Calculated properties

The reaction C2H5* → C2H5(g) (desorption of a radical) at a surface N atom on H-precovered InN(000-1), reaction site excepted (H-covered to 0.75 monolayer, next to an H-covered N, 1.30 nm² periodic surface cell) was studied in r²SCAN+rVV10, where its C–N bond length before bond breaking equals 1.49 Å.